| Formula | Space group | System | Functional | Result |
|---|---|---|---|---|
| Co1 Ni1 Si1 | #62 | Mo on the Co site (MoCo), 1/8 substitution | DFT (PBEsol) | density of states within about 0.4 eV of the Fermi level 0.830 states/eV per atom |
| Au | #166 | - | SOGGA | density of states within about 0.4 eV of the Fermi level 0.278 states/eV per atom |
| C4 Cr1 Nb1 Ta2 | #160 | - | HSE12s | density of states within about 0.4 eV of the Fermi level 0.216 states/eV per atom; spin polarisation near the Fermi level -11.31 %; largest spin moment on one atom 2.655 μB |
| Co1 Ge1 Ti1 | #36 | - | r2SCAN meta-GGA | density of states within about 0.4 eV of the Fermi level 0.794 states/eV per atom |